Computed values

[RPBE] tetragonal Os5ZnSi4(001) surface (P4/mmm, No. 123): nitrogen adsorption energy calculated with the RPBE functional = -0.24 eV
[HSE06 hybrid DFT] tetragonal AgMgGaTe3 (I-42d, No. 122): calculated band-gap energy = 1.7 eV
[r²SCAN+rVV10] MgZn3Se4 (I-42m), (001) surface: surface energy σ = 0.7 J/m^2
[r2SCAN meta-GGA] tetragonal BeHgSi2P4 (I-4, No. 82): elastic shear modulus = 58 GPa, Young's modulus (Y) = 143 GPa
[r²SCANh] triclinic Be16Si16As16P15N (P1, No. 1): atomic volume = 17 Å³ per atom
[r²SCAN+rVV10] Cd3Ga2Te6 (C2): atomic volume = 33 Å³ per atom
[r²SCAN, against HSE06's band edges] Cs2LiVO4 (Cmc21), interstitial H: donor ionisation energy (EC − ED) = 1.85 eV, energy separation between the deepest defect level and the nearest band edge = 1.85 eV, acceptor ionisation energy (EA − EV) = 4.35 eV, H⁺ interstitial formation energy at the top of the valence band (chemical potential from H2 gas) = -1.67 eV
[r2SCAN meta-GGA] η-Mo4Ni2C: K0 = 289 GPa